Computed values

crystal, space group, case, experiment, method, result
monoclinic In₅Al₂GaP₃Sb₅, "Pm, #6", -, -, SevenNet-l3i5 (machine-learned potential), "arithmetic mean of the Voigt and Reuss shear moduli 19.87 GPa; Young's modulus (Voigt–Reuss–Hill average) 52.12 GPa; maximum zone-centre vibrational frequency of the computational cell 382.6 cm-1; energy of mixing ΔE_mix (reference states: In₅Ga₃P₃Sb₅ and In₅Al₃P₃Sb₅, both in space group Pm) -0.274 meV per atom; Poisson's ratio (Hill) 0.311; empirically predicted hardness HV 3.001 GPa"
trigonal Al₃PAsSb(112̄0) surface, "P3m1, #156", 4.1 Å thick, -, HSE06+D3(BJ), computed bandgap energy 2.6 eV
3C-carborundum(110) surface, -, 6.2 Å thick hydrogen-passivated film, "bulk SiC (3C, F-43m): band gap 2.39 eV (298 K)", HSE06@PBE, computed bandgap energy 3.5 eV
ZrW2, Fd-3m, "neutral Zr-on-W antisite, 24-atom cell, W-rich", -, DFT (r2SCAN), E_f 1.6 eV